Simulation summary

| Crystal | Space group | Case | Theory | Remark | Result | lab value |
|---|---|---|---|---|---|---|
| tetragonal WSi2 (tungsten disilicide) | I4/mmm, No. 139 | - | PBEsol on rescaled r2SCAN geometries | - | enthalpy of formation -0.45 eV per atom | formation enthalpy -22 kcal/mol (C11 tetragonal) |
| MoOCl4 adsorbed on the α-cristobalite SiO2 (101) surface (4.9 single silanols nm⁻²) | - | non-dissociative adsorption, θ = 0.61 nm⁻² | r2SCAN+rVV10 | - | E_def,surf 0.10 eV; adsorbate preparation energy 0.14 eV; interaction energy of the strained adsorbate and surface in the distortion/interaction analysis -1.18 eV; E_ads,nl (nonlocal dispersion part of the adsorption energy) -0.40 eV; change in zero-point energy upon adsorption 0.02 eV; ω_max of the adsorbate (harmonic) 1049 cm⁻¹ | - |
| the reaction NbCl5* + H* → NbCl4* + HCl* on Si-terminated NbSi2(10-12) | - | - | harmonic transition-state theory on RPBE//rev-vdW-DF2 | a lower path, on which other bonds change too, may exist | log10 of the forward rate constant in s⁻¹ at 200 °C, per site at unit coverages -9.7; log10 of the forward rate constant in s⁻¹ at 300 °C, per site at unit coverages -5.6; log10 of the forward rate constant in s⁻¹ at 400 °C, per site at unit coverages -2.7; 300 °C reverse rate constant per site at unit coverages, log10(k/s⁻¹) -1.9 | - |
| 4H-silicon carbide | - | F_i defect, 4H, q = -1, point group C3v | PBEsol at r2SCAN's lattice | further local modes may be missing | ⟨d(F–Si)⟩ over 3 Si neighbors of the defect F 1.877 Å | - |
| gas-phase reaction TaO(NMe2)3 → Ta(O)H(NMe2)2 + MeN=CH2 | - | - | transition-state theory on CCSD(T)//PBE0-D3(BJ) | not checked against measurements | log10 of the HPL rate constant k∞ in s⁻¹ at 200 °C -8.4; log10 of the HPL rate constant k∞ in s⁻¹ at 300 °C -4.6; log10 of the HPL rate constant k∞ in s⁻¹ at 400 °C -1.9 | - |
| Si-N bond scission by aqueous H3PO4 in Si(NH2)3-NH2 (a model cluster for Si3N4) | - | associative attack at 1 molar etchant, with 3 more water molecules included explicitly | LC-ωPBE-D3(BJ)/SMD//B3LYP-D4 | this method missed its lab check; the change with temperature is unreliable; ωB97M-V's Si-N barriers are far below those from measured etch rates | log₁₀(k_TST/s⁻¹) per bond (80 °C, [etchant] = 1 M) 6.9; log₁₀(k_TST/s⁻¹) per bond (160 °C, [etchant] = 1 M) 8.0 | - |
| Ti(CH3)2Cp adsorbed on Si-terminated TiSi(210) (axes b < c < a) | - | - | optB88-vdW//rev-vdW-DF2 | the same calculation in rev-vdW-DF2 missed its lab check | E_form (ref. Ti(s), CH4(g), H2(g)) 4.49 eV | - |
| gaseous Mo(NtBu)Cl | - | name: (tert-butylimido)chloromolybdenum | PBE0-D3(BJ)//ωB97X-D3(BJ) | not checked against measurements | ionisation energy (vertical) 7.83 eV; adiabatic ionisation potential (AIP) 7.31 eV; VEA 0.93 eV; AEA 1.01 eV; VDE of the anion 1.03 eV | - |